* amorphous InGaZnO4 (a-InGaZnO4), H atom (of a hydroxyl; nearest O at 0.975 and 2.26 Å; its O has Ga at 1.98 Å (which has 5 O), In at 2.21 Å (5 O), In at 2.54 Å (6 O)) at interstitial H (charge +1; as a hydroxyl; nearest metals Ga at 2.5 Å, In at 2.7 Å, In at 2.8 Å, Ga at 3.1 Å and In at 3.1 Å): DFT-r2SCAN (remark: such values missed their lab check, which had only other elements; a learned potential made the glass) ²H C_Q 0.270 MHz, electric-field-gradient (EFG) asymmetry η 0.03